Calculated properties

intermetallic ScMnIn5 [P4/mmm, no. 123] was studied in r2SCAN meta-GGA, where its number of electrons in occupied 3d states per Sc atom equals 2.0, its normalized first moment of the occupied Sc 3d projected density of states about E_F equals -1.85 eV, its number of electrons in occupied 3d states per Mn atom equals 5.7, its normalized first moment of the occupied Mn 3d projected density of states about E_F equals -2.90 eV, its number of electrons in occupied 5s states per In atom equals 1.2 and its normalized first moment of the occupied In 5s projected density of states about E_F equals -5.78 eV.

intermetallic Sc6Cu5Ag [Cmmm, no. 65] was studied in r2SCAN meta-GGA, where its 11 component of the elastic stiffness tensor in Voigt notation equals 152 GPa, its 12 component of the elastic stiffness tensor in Voigt notation equals 56.1 GPa, its 13 component of the elastic stiffness tensor in Voigt notation equals 75.7 GPa, its 22 component of the elastic stiffness tensor in Voigt notation equals 154 GPa, its 23 component of the elastic stiffness tensor in Voigt notation equals 74.5 GPa and its 33 component of the elastic stiffness tensor in Voigt notation equals 133 GPa.